AcIn3 in Pm-3m, (211) surface, another cut | r²SCAN+rVV10 | surface formation energy 0.87 J/m²